## rhombohedral Al2Ga2PSb3 (#160), neutral P-on-Ga antisite (next to 3 P and 1 Sb), cell size N_atoms = 32
DFT-PBEsol results
mean outward shift of the defect site's first shell of neighbours: -0.002 Å
largest shift of a host atom: 0.183 Å

## tetragonal scandium tantalate (#109), neutral Ta-on-Sc antisite, cell size N_atoms = 36
DFT-PBE results
mean outward shift of the defect site's first shell of neighbours: -0.076 Å
largest shift of a host atom: 0.106 Å

## monoclinic GaInAg2O4 (#10), neutral Ga-on-Ag antisite (site 2 of 2), cell size N_atoms = 32
DFT-PBEsol results
mean outward shift of the defect site's first shell of neighbours: -0.067 Å
largest shift of a host atom: 0.080 Å

## orthorhombic AlInSc6N8 (#47), neutral vacancy on the Sc sublattice (site 1 of 3), cell size N_atoms = 32
DFT-PBE results
mean outward shift of the defect site's first shell of neighbours: 0.154 Å
largest shift of a host atom: 0.196 Å

## monoclinic ordered Sc0.5Al0.5N (#12), neutral vacancy on the N sublattice, +1% equibiaxial strain in (11-20) ∥ cubic {110}, supercell size: 36 atoms
DFT-PBE results
mean outward shift of the defect site's first shell of neighbours: 0.070 Å
largest shift of a host atom: 0.100 Å

## orthorhombic Nb3HfN4 (#44), neutral Nb-on-Hf antisite, cell size N_atoms = 32
DFT-PBEsol results
mean outward shift of the defect site's first shell of neighbours: -0.017 Å
largest shift of a host atom: 0.020 Å

## monoclinic ordered Ge0.25Si0.75O2 (#12), neutral vacancy on the O sublattice (site 1 of 3), cell size N_atoms = 36
DFT-PBEsol results
mean outward shift of the defect site's first shell of neighbours: -0.047 Å
largest shift of a host atom: 0.267 Å

## hexagonal ordered W0.25Mo0.75Se2 (#187), neutral vacancy on the Se sublattice (site 3 of 4), cell size N_atoms = 36
PBE+D3(BJ) results
mean outward shift of the defect site's first shell of neighbours: -0.019 Å
largest shift of a host atom: 0.048 Å